Ta4ZnSi [I422] by r2SCAN => distance between the nearest zinc and silicon atoms 2.51 Å, distance between the nearest tantalum and silicon atoms 2.66 Å
BaMg2S3 [Immm] by r2SCAN => electron DOS effective mass 0.47 m₀, electron effective density of states (Nc) at 300 K 8.2e+18 cm⁻³, ΔE to next CB 1.25 eV, effective mass (holes) 0.62 m₀, hole DOS effective mass 0.68 m₀, effective density of states in the valence band at 300 K 1.4e+19 cm⁻³
Fe4NiPt5 [P4/mmm] by r2SCAN => distance between the nearest nickel and platinum atoms 2.64 Å, distance between the nearest iron and platinum atoms 2.67 Å
YRh2IrC [P4/mmm] by r2SCAN => distance between the nearest iridium and carbon atoms 2.03 Å, distance between the nearest rhodium and carbon atoms 2.11 Å, distance between the nearest yttrium and rhodium atoms 2.93 Å
Ca3Pd4Sn2P2 [P-3m1] by r2SCAN => interband ε2 at 0.5 eV 14, interband ε2 at 0.75 eV 10, interband ε2 at 1 eV 10, interband ε2 at 1.25 eV 6.7, interband ε2 at 1.5 eV 4.5, interband ε2 at 2 eV 16
RbBa2Os3O12 [R-3m] by r2SCAN => electronic DOS at the Fermi energy 0.10 per eV per atom
InUCl4 [C2/c] by r2SCAN+U => average QTAIM atomic volume of In 36.3 Å^3, average QTAIM atomic volume of U 22.0 Å^3, average QTAIM atomic volume of Cl 34.2 Å^3
KTlIn2I4 [P2/m] by HSE06 => calculated lowest direct bandgap 2.25 eV, calculated fundamental gap including spin–orbit effects 1.99 eV, calculated minimum direct band gap with spin-orbit coupling 1.99 eV
La3Ag3Ga [C2/m] by r2SCAN => average QTAIM atomic volume of La 26.3 Å^3, average QTAIM atomic volume of Ag 28.8 Å^3, average QTAIM atomic volume of Ga 22.9 Å^3
YMgB5O10 [P2_1/c] by r2SCAN => splitting of the top two valence bands 0.00 eV
Ra2La2MgTi3O12 [R-3m] by r2SCAN with spin–orbit coupling => VB spin splitting 0.00 meV, linear-in-k valence-band spin-splitting parameter 0.00 eV Å, conduction band spin-splitting energy 0.00 meV, CB spin-splitting coefficient α 0.00 eV Å
Y4RuCu2In [R-3m] by r2SCAN => CIELAB lightness L* 74, CIELAB a* -1, CIELAB b* (+ yellow, − blue) 4, chroma C* 4